Q: What does r2SCAN+rVV10 give for BaLaCuTe<sub>3</sub> (Pnma)?
A: The K/μ is 1.91, the P-wave velocity V<sub>P</sub> is 3.23 km/s, the transverse wave speed c<sub>T</sub> is 1.79 km/s, the mean sound velocity v<sub>m</sub> is 2.00 km/s, the Θ<sub>D</sub> is 185 K and the theoretical minimum κ<sub>L</sub> is 0.37 W/m·K.

Task: estimate the r2SCAN+rVV10 result for GaZrBr<sub>7</sub> (Pc).
Answer: K/μ 2.11, P-wave velocity V<sub>P</sub> 2.04 km/s, transverse wave speed c<sub>T</sub> 1.10 km/s, mean sound velocity v<sub>m</sub> 1.23 km/s, Θ<sub>D</sub> 111 K and theoretical minimum κ<sub>L</sub> 0.22 W/m·K

Task: estimate the r2SCAN result for Sr<sub>2</sub>AuScO<sub>6</sub> (Fm-3m).
Answer: K/μ 1.76, P-wave velocity V<sub>P</sub> 6.50 km/s, transverse wave speed c<sub>T</sub> 3.69 km/s, mean sound velocity v<sub>m</sub> 4.11 km/s, Θ<sub>D</sub> 521 K and theoretical minimum κ<sub>L</sub> 1.4 W/m·K

Q: What does r2SCAN give for PdAu<sub>3</sub>Al (C2/m) (remark: metallic, and in good metals electrons carry most of the heat)?
A: The K/μ is 4.43, the P-wave velocity V<sub>P</sub> is 3.58 km/s, the transverse wave speed c<sub>T</sub> is 1.49 km/s, the mean sound velocity v<sub>m</sub> is 1.69 km/s, the Θ<sub>D</sub> is 198 K and the theoretical minimum κ<sub>L</sub> is 0.57 W/m·K.

Task: estimate the r2SCAN+rVV10 result for TlSmTe<sub>2</sub> (R-3m).
Answer: K/μ 1.65, P-wave velocity V<sub>P</sub> 2.96 km/s, transverse wave speed c<sub>T</sub> 1.72 km/s, mean sound velocity v<sub>m</sub> 1.90 km/s, Θ<sub>D</sub> 173 K and theoretical minimum κ<sub>L</sub> 0.33 W/m·K

Task: estimate the r2SCAN result for BaYPuO<sub>6</sub> (P-31c).
Answer: K/μ 2.41, P-wave velocity V<sub>P</sub> 4.37 km/s, transverse wave speed c<sub>T</sub> 2.26 km/s, mean sound velocity v<sub>m</sub> 2.53 km/s, Θ<sub>D</sub> 289 K and theoretical minimum κ<sub>L</sub> 0.73 W/m·K

Task: estimate the r2SCAN result for Sr(NO3)2 (Pa-3).
Answer: K/μ 2.66, P-wave velocity V<sub>P</sub> 4.31 km/s, transverse wave speed c<sub>T</sub> 2.16 km/s, mean sound velocity v<sub>m</sub> 2.42 km/s, Θ<sub>D</sub> 306 K and theoretical minimum κ<sub>L</sub> 0.87 W/m·K
In the lab, it shows a longitudinal speed of sound of 4.047 km/s (293 K, Hill average of single-crystal elastic constants), a transverse speed of sound of 2.152 km/s (298 K, Hill average of single-crystal elastic constants) and a Debye temperature of 142 K (single crystal, from elastic constants, counted per formula unit not per atom).

Task: estimate the r2SCAN result for CaAgAuZn<sub>2</sub> (Imm2) (remark: metallic, and in good metals electrons carry most of the heat).
Answer: K/μ 4.34, P-wave velocity V<sub>P</sub> 3.41 km/s, transverse wave speed c<sub>T</sub> 1.43 km/s, mean sound velocity v<sub>m</sub> 1.62 km/s, Θ<sub>D</sub> 178 K and theoretical minimum κ<sub>L</sub> 0.48 W/m·K

Task: estimate the r2SCAN result for Ba<sub>3</sub>Mg<sub>7</sub>Zn<sub>2</sub> (R-3m) (remark: metallic, and in good metals electrons carry most of the heat).
Answer: K/μ 3.02, P-wave velocity V<sub>P</sub> 3.41 km/s, transverse wave speed c<sub>T</sub> 1.64 km/s, mean sound velocity v<sub>m</sub> 1.84 km/s, Θ<sub>D</sub> 177 K and theoretical minimum κ<sub>L</sub> 0.39 W/m·K

Q: What does r2SCAN give for ZrCu<sub>2</sub>Zn (P6<sub>3</sub>/mmc) (remark: metallic, and in good metals electrons carry most of the heat)?
A: The K/μ is 2.40, the P-wave velocity V<sub>P</sub> is 5.18 km/s, the transverse wave speed c<sub>T</sub> is 2.68 km/s, the mean sound velocity v<sub>m</sub> is 3.00 km/s, the Θ<sub>D</sub> is 362 K and the theoretical minimum κ<sub>L</sub> is 0.96 W/m·K.

Task: estimate the r2SCAN+rVV10 result for Cr<sub>2</sub>PSe<sub>6</sub> (P-31m) (remark: metallic, and in good metals electrons carry most of the heat).
Answer: K/μ 2.90, P-wave velocity V<sub>P</sub> 3.44 km/s, transverse wave speed c<sub>T</sub> 1.67 km/s, mean sound velocity v<sub>m</sub> 1.88 km/s, Θ<sub>D</sub> 203 K and theoretical minimum κ<sub>L</sub> 0.50 W/m·K

Task: estimate the r2SCAN result for DyCr<sub>2</sub>Si<sub>2</sub> (I4/mmm) (remark: metallic, and in good metals electrons carry most of the heat).
Answer: K/μ 1.45, P-wave velocity V<sub>P</sub> 5.57 km/s, transverse wave speed c<sub>T</sub> 3.34 km/s, mean sound velocity v<sub>m</sub> 3.69 km/s, Θ<sub>D</sub> 429 K and theoretical minimum κ<sub>L</sub> 1.0 W/m·K

Q: What does r2SCAN give for CuWO<sub>4</sub> (P2<sub>1</sub>/c)?
A: The K/μ is 2.13, the P-wave velocity V<sub>P</sub> is 6.27 km/s, the transverse wave speed c<sub>T</sub> is 3.37 km/s, the mean sound velocity v<sub>m</sub> is 3.76 km/s, the Θ<sub>D</sub> is 504 K and the theoretical minimum κ<sub>L</sub> is 1.5 W/m·K.

Q: What does r2SCAN give for Y4Ni2C5 (Pmm2) (remark: metallic, and in good metals electrons carry most of the heat)?
A: The K/μ is 1.52, the P-wave velocity V<sub>P</sub> is 6.78 km/s, the transverse wave speed c<sub>T</sub> is 4.01 km/s, the mean sound velocity v<sub>m</sub> is 4.44 km/s, the Θ<sub>D</sub> is 546 K and the theoretical minimum κ<sub>L</sub> is 1.4 W/m·K.

Task: estimate the r2SCAN result for InNbF<sub>6</sub> (R-3m).
Answer: K/μ 3.16, P-wave velocity V<sub>P</sub> 2.65 km/s, transverse wave speed c<sub>T</sub> 1.25 km/s, mean sound velocity v<sub>m</sub> 1.41 km/s, Θ<sub>D</sub> 163 K and theoretical minimum κ<sub>L</sub> 0.44 W/m·K

Q: What does r2SCAN+rVV10 give for C<sub>15</sub>H<sub>19</sub>NO (P-1)?
A: The K/μ is 2.32, the P-wave velocity V<sub>P</sub> is 3.76 km/s, the transverse wave speed c<sub>T</sub> is 1.97 km/s, the mean sound velocity v<sub>m</sub> is 2.20 km/s, the Θ<sub>D</sub> is 322 K and the theoretical minimum κ<sub>L</sub> is 1.0 W/m·K.

Task: estimate the r2SCAN result for Ta<sub>3</sub>V<sub>3</sub>B<sub>4</sub> (Amm2) (remark: metallic, and in good metals electrons carry most of the heat).
Answer: K/μ 1.33, P-wave velocity V<sub>P</sub> 7.07 km/s, transverse wave speed c<sub>T</sub> 4.33 km/s, mean sound velocity v<sub>m</sub> 4.78 km/s, Θ<sub>D</sub> 636 K and theoretical minimum κ<sub>L</sub> 1.7 W/m·K

Q: What does r2SCAN+U give for Y<sub>2</sub>ZnCrO<sub>6</sub> (P-1)?
A: The K/μ is 3.05, the P-wave velocity V<sub>P</sub> is 6.43 km/s, the transverse wave speed c<sub>T</sub> is 3.07 km/s, the mean sound velocity v<sub>m</sub> is 3.45 km/s, the Θ<sub>D</sub> is 460 K and the theoretical minimum κ<sub>L</sub> is 1.4 W/m·K.

Task: estimate the r2SCAN result for Sr<sub>4</sub>O(SeO<sub>3</sub>)Se<sub>2</sub> (Pm).
Answer: K/μ 2.32, P-wave velocity V<sub>P</sub> 4.25 km/s, transverse wave speed c<sub>T</sub> 2.22 km/s, mean sound velocity v<sub>m</sub> 2.49 km/s, Θ<sub>D</sub> 264 K and theoretical minimum κ<sub>L</sub> 0.61 W/m·K

Q: What does r2SCAN give for Sc2Zn3Sn3 (Pmmm) (remark: metallic, and in good metals electrons carry most of the heat)?
A: The K/μ is 2.50, the P-wave velocity V<sub>P</sub> is 4.11 km/s, the transverse wave speed c<sub>T</sub> is 2.10 km/s, the mean sound velocity v<sub>m</sub> is 2.35 km/s, the Θ<sub>D</sub> is 259 K and the theoretical minimum κ<sub>L</sub> is 0.63 W/m·K.

Task: estimate the r2SCAN result for Mg<sub>2</sub>InNbN<sub>4</sub> (Pmn2<sub>1</sub>).
Answer: K/μ 2.31, P-wave velocity V<sub>P</sub> 6.72 km/s, transverse wave speed c<sub>T</sub> 3.52 km/s, mean sound velocity v<sub>m</sub> 3.94 km/s, Θ<sub>D</sub> 490 K and theoretical minimum κ<sub>L</sub> 1.3 W/m·K

Q: What does r2SCAN give for Sc3Co2Si3 (Cmcm) (remark: metallic, and in good metals electrons carry most of the heat)?
A: The K/μ is 1.46, the P-wave velocity V<sub>P</sub> is 7.32 km/s, the transverse wave speed c<sub>T</sub> is 4.38 km/s, the mean sound velocity v<sub>m</sub> is 4.85 km/s, the Θ<sub>D</sub> is 578 K and the theoretical minimum κ<sub>L</sub> is 1.4 W/m·K.

Q: What does r2SCAN give for Zr<sub>2</sub>Au (C2/m) (remark: metallic, and in good metals electrons carry most of the heat)?
A: The K/μ is 3.15, the P-wave velocity V<sub>P</sub> is 4.17 km/s, the transverse wave speed c<sub>T</sub> is 1.97 km/s, the mean sound velocity v<sub>m</sub> is 2.22 km/s, the Θ<sub>D</sub> is 239 K and the theoretical minimum κ<sub>L</sub> is 0.59 W/m·K.

Q: What does r2SCAN give for Nb<sub>5</sub>Pt (Cmmm) (remark: metallic, and in good metals electrons carry most of the heat)?
A: The K/μ is 2.90, the P-wave velocity V<sub>P</sub> is 5.27 km/s, the transverse wave speed c<sub>T</sub> is 2.56 km/s, the mean sound velocity v<sub>m</sub> is 2.88 km/s, the Θ<sub>D</sub> is 330 K and the theoretical minimum κ<sub>L</sub> is 0.86 W/m·K.